{"formula": "isolated neutral B–Cs atom pair", "case": "lowest-lying state found, central collision (b = 0), energy in the centre-of-mass frame", "xc": "scalar-relativistic LDA", "remark": "not checked against measurements; the basis may hold a barely bound electron too tightly", "distance of closest approach (at 1000 eV) [Å]": 0.4144}
{"formula": "isolated neutral H–Si atom pair", "case": "lowest-lying state found, central collision (b = 0), energy in the centre-of-mass frame", "xc": "scalar-relativistic Hartree-Fock", "remark": "not checked against measurements", "distance of closest approach (at 1 eV) [Å]": 1.071, "distance of closest approach (at 3 eV) [Å]": 0.993, "distance of closest approach (at 10 eV) [Å]": 0.837, "distance of closest approach (at 30 eV) [Å]": 0.637, "distance of closest approach (at 100 eV) [Å]": 0.3855, "distance of closest approach (at 300 eV) [Å]": 0.2199}
{"formula": "an isolated pair of neutral Pd and In atoms", "case": "lowest electronic state found, head-on collision, by centre-of-mass energy", "xc": "scalar-relativistic CCSD(T)", "remark": "not checked against measurements", "distance of closest approach (at 1 eV) [Å]": 1.950, "distance of closest approach (at 3 eV) [Å]": 1.862, "distance of closest approach (at 10 eV) [Å]": 1.692, "distance of closest approach (at 30 eV) [Å]": 1.483, "distance of closest approach (at 100 eV) [Å]": 1.218, "distance of closest approach (at 300 eV) [Å]": 0.960}
{"formula": "isolated neutral Li–Cl atom pair", "case": "lowest-lying state found, central collision (b = 0), energy in the centre-of-mass frame", "xc": "scalar-relativistic Hartree-Fock", "remark": "not checked against measurements", "distance of closest approach (at 1 eV) [Å]": 1.405, "distance of closest approach (at 3 eV) [Å]": 1.329, "distance of closest approach (at 10 eV) [Å]": 1.161, "distance of closest approach (at 30 eV) [Å]": 0.909, "distance of closest approach (at 100 eV) [Å]": 0.599, "distance of closest approach (at 300 eV) [Å]": 0.4048}
{"formula": "isolated neutral Mg–V atom pair", "case": "lowest-lying state found, central collision (b = 0), energy in the centre-of-mass frame", "xc": "scalar-relativistic r²SCAN", "remark": "not checked against measurements; r2SCAN's free V atom has a configuration that isn't the lowest in CCSD(T)", "distance of closest approach (at 1 eV) [Å]": 2.065, "distance of closest approach (at 3 eV) [Å]": 1.801, "distance of closest approach (at 10 eV) [Å]": 1.466, "distance of closest approach (at 30 eV) [Å]": 1.181, "distance of closest approach (at 100 eV) [Å]": 0.899}
{"formula": "isolated neutral Ca–Rh atom pair", "case": "lowest-lying state found, central collision (b = 0), energy in the centre-of-mass frame", "xc": "scalar-relativistic r²SCAN", "remark": "not checked against measurements", "distance of closest approach (at 1000 eV) [Å]": 0.581, "distance of closest approach (at 3000 eV) [Å]": 0.3978}
{"formula": "an isolated pair of neutral As and Ir atoms", "case": "lowest electronic state found, head-on collision, by centre-of-mass energy", "xc": "scalar-relativistic LDA", "remark": "not checked against measurements", "distance of closest approach (at 1000 eV) [Å]": 0.675, "distance of closest approach (at 3000 eV) [Å]": 0.500}
{"formula": "isolated neutral Ga–Os atom pair", "case": "lowest-lying state found, central collision (b = 0), energy in the centre-of-mass frame", "xc": "scalar-relativistic Hartree-Fock", "remark": "not checked against measurements", "distance of closest approach (at 300 eV) [Å]": 0.888, "distance of closest approach (at 1000 eV) [Å]": 0.663, "distance of closest approach (at 3000 eV) [Å]": 0.4897}
{"formula": "isolated neutral Ag–Hg atom pair", "case": "lowest-lying state found, central collision (b = 0), energy in the centre-of-mass frame", "xc": "scalar-relativistic Hartree-Fock", "remark": "not checked against measurements", "distance of closest approach (at 1000 eV) [Å]": 0.755, "distance of closest approach (at 3000 eV) [Å]": 0.555}
{"formula": "isolated neutral P–Ir atom pair", "case": "lowest-lying state found, central collision (b = 0), energy in the centre-of-mass frame", "xc": "scalar-relativistic MP2", "remark": "not checked against measurements", "distance of closest approach (at 1000 eV) [Å]": 0.581}
{"formula": "isolated neutral C–I atom pair", "case": "lowest-lying state found, central collision (b = 0), energy in the centre-of-mass frame", "xc": "scalar-relativistic MP2", "remark": "not checked against measurements", "distance of closest approach (at 1000 eV) [Å]": 0.4373, "distance of closest approach (at 3000 eV) [Å]": 0.2762}
{"formula": "isolated neutral Ar–V atom pair", "case": "lowest-lying state found, central collision (b = 0), energy in the centre-of-mass frame", "xc": "scalar-relativistic CCSD(T)", "remark": "not checked against measurements", "distance of closest approach (at 1000 eV) [Å]": 0.4762, "distance of closest approach (at 3000 eV) [Å]": 0.3141}
{"formula": "isolated neutral Ni–Mo atom pair", "case": "lowest-lying state found, central collision (b = 0), energy in the centre-of-mass frame", "xc": "scalar-relativistic MP2", "remark": "not checked against measurements; less sure, as one determinant describes the pair poorly; far from CCSD(T), as second order isn't enough", "distance of closest approach (at 1 eV) [Å]": 1.622, "distance of closest approach (at 3 eV) [Å]": 1.547, "distance of closest approach (at 30 eV) [Å]": 1.236}
{"formula": "an isolated pair of neutral Be and K atoms", "case": "lowest electronic state found, head-on collision, by centre-of-mass energy", "xc": "scalar-relativistic LDA", "remark": "not checked against measurements", "distance of closest approach (at 1 eV) [Å]": 2.173, "distance of closest approach (at 3 eV) [Å]": 1.765, "distance of closest approach (at 10 eV) [Å]": 1.289, "distance of closest approach (at 30 eV) [Å]": 0.992, "distance of closest approach (at 100 eV) [Å]": 0.701, "distance of closest approach (at 300 eV) [Å]": 0.4553}
{"formula": "isolated neutral Kr–Pt atom pair", "case": "lowest-lying state found, central collision (b = 0), energy in the centre-of-mass frame", "xc": "scalar-relativistic CCSD(T)", "remark": "not checked against measurements", "distance of closest approach (at 300 eV) [Å]": 0.945, "distance of closest approach (at 1000 eV) [Å]": 0.701, "distance of closest approach (at 3000 eV) [Å]": 0.514}
{"formula": "isolated neutral Ar–K atom pair", "case": "lowest-lying state found, central collision (b = 0), energy in the centre-of-mass frame", "xc": "scalar-relativistic r²SCAN", "remark": "not checked against measurements", "distance of closest approach (at 1 eV) [Å]": 2.379, "distance of closest approach (at 3 eV) [Å]": 2.070, "distance of closest approach (at 10 eV) [Å]": 1.717, "distance of closest approach (at 30 eV) [Å]": 1.368, "distance of closest approach (at 100 eV) [Å]": 0.987, "distance of closest approach (at 300 eV) [Å]": 0.724}